Simulation summary

TaW2N3 (R32, No. 155); DFT (LDA); density of states within about 0.2 eV of the Fermi energy: 0.463 states/eV per atom
Pt2CuZn (Fm-3m, No. 225); DFT (PBEsol); density of states within about 0.2 eV of the Fermi energy: 0.178 states/eV per atom; average band velocity magnitude at E_F: 9.598 10⁵ m/s; G_VRH: 64.95 GPa; Young's modulus E in the Hill approximation: 177.2 GPa; total energy with respect to the I4/mmm structure: 5.99 meV per atom; Poisson's ratio (Voigt–Reuss–Hill average): 0.364
ZrSi2 (P6222, No. 180); DFT (LDA); density of states within about 0.2 eV of the Fermi energy: 0.428 states/eV per atom
HfSSe (P63mc, No. 186), on the lattice of ReSSe; rev-vdW-DF2; density of states within about 0.2 eV of the Fermi energy: 0.822 states/eV per atom
TaNbPd3 (P4mm, No. 99), on the lattice of TaNbNi3; DFT (PBEsol); density of states within about 0.2 eV of the Fermi energy: 0.661 states/eV per atom
Fe2NiZnP (P4/mmm); DFT (r2SCAN) (remark: not the ground state); density of states within about 0.2 eV of the Fermi energy: 0.582 states/eV per atom; DOS spin polarization near E_F: -55.63 %; highest spin magnetic moment among all atomic sites: 2.542 Bohr magnetons
Nb2CSe2 (R-3m), started as C2/m; DFT (r2SCAN); density of states within about 0.2 eV of the Fermi energy: 0.215 states/eV per atom
B2 IrAl (Pm-3m, No. 221), +3% uniaxial strain along [110]; hybrid DFT (HSE06) (remark: doubtful); density of states within about 0.2 eV of the Fermi energy: 0.173 states/eV per atom